Crystal; Symmetry; System; Method; Volume per atom [Å³ per atom]
ordered AlP₀.₅As₀.₅; R-3m; -; DFT (PBEsol); 17.0
L12 CrPd3; Pm-3m; -; PET-OMat-S (machine-learned potential); 14.8
Cd₂ZnSeTe₂; P3m1; -; DFT (r2SCAN); 30.8
B₄PAsSb₂; R3m; -; hybrid DFT (HSE06); 15.2
Mg₃Cd₂HgS₆; P3m1; -; DFT (PBEsol); 23.8
ordered Sn₀.₄Ge₀.₆; C2/m; -; DFT (PBEsol); 27.3
Hg3ZnTe4; Amm2; at 2 GPa; DFT (PBEsol); 31.5
ordered HgS₀.₇₅Te₀.₂₅; Pmn2₁; -; PET-MAD-S 1.6 (machine-learned potential); 28.2